crystal & symmetry & functional & remark & total magnetic moment per atom [μB/atom] \\
\hline
Cu2RuWO6 & R-3 & r2SCAN & - & 0.20 \\
ScRu2Ge & Fm-3m & r2SCAN & - & 0.00 \\
Ba2Fe3PdGe4 & P42/mcm & r2SCAN & - & 0.00 \\
SiB2CS2 & P3m1 & r2SCAN+rVV10 & - & 0.00 \\
RuMg$_3$O$_5$ & Cmme, #67 & r2SCAN+U & - & 0.00 \\
Mn$_2$CoO$_5$ & Pm, #6 & r2SCAN+U & - & 0.00 \\
Cs2TlNiCl6 & P4/mmm & r2SCAN+rVV10 & - & 0.00 \\
BeS$_2$C$_2$N$_2$ & C2, #5 & r2SCAN+rVV10 & - & 0.00 \\
In$_2$TiC & C2, #5 & r2SCAN & - & 0.00 \\
alpha-nitrate of potash & - & r2SCAN+rVV10 & - & 0.00 \\
PdNi$_2$ & P$\bar{3}$m1, #164 & r2SCAN+rVV10 & - & 0.63 \\
Au$_2$Ta$_2$Ge & P4/m, #83 & r2SCAN & - & 0.00 \\
Cs4NaPbNS3 & P1 & HSE06 & - & 0.00 \\
Al$_2$O$_5$C & P2$_1$, #4 & r2SCAN+rVV10 & - & 0.00 \\
ordered Zr$_{0.5}$Ti$_{2.5}$Sb & P$\bar{4}$m2, #115 & PBEsol & - & 0.00 \\
SnSc$_2$ & P4/nmm, #129 & r2SCAN & - & 0.00 \\
LiHgGa$_{3}$Sb$_{4}$ & P-43m, no. 215 & r2SCAN+rVV10 & - & 0.00 \\
Sc3Sn4B & P1 & r2SCAN & - & 0.00 \\
CdTh5S4 & R-3m & r2SCAN & - & 0.00 \\
Ni3As2 & Imm2 & r2SCAN+rVV10 & - & 0.00 \\
Ru$_2$TiO$_7$ & Pnna, #52 & r2SCAN+rVV10 & - & 0.00 \\
Li$_3$WO$_5$H & P$\bar{1}$, #2 & r2SCAN & - & 0.00 \\
ordered Ba$_{0.5}$Sr$_{0.5}$HfN$_2$ & Pbca, #61 & r2SCAN & - & 0.00 \\
Li$_2$GeS$_3$ (lithium metathiogermanate) & Cmc2$_1$, #36 & r2SCAN & - & 0.00 \\
Ti$_6$ThN$_2$ & P1, #1 & r2SCAN & the magnetic order is undecided & 0.00 \\
Cu2FeF6 & Cmcm & r2SCAN+U & the magnetic order is undecided & 0.00 \\
GaCu$_5$O$_3$S & I4/mmm, #139 & r2SCAN+rVV10 & - & 0.00 \\
HfCoYN$_3$ & Pmmn, #59 & r2SCANh & - & 0.00 \\
Sc5Pd2Sb & I4/mcm & PBEsol & - & 0.00 \\
InCu$_6$P$_3$ & Imm2, #44 & r2SCAN+rVV10 & - & 0.00 \\
Y$_2$Sr$_3$P$_4$ & Cmcm, #63 & r2SCAN & - & 0.00 \\
Zn$_3$LiSb$_5$ & P$\bar{4}$3m, #215 & r2SCAN+D4 & - & 0.00 \\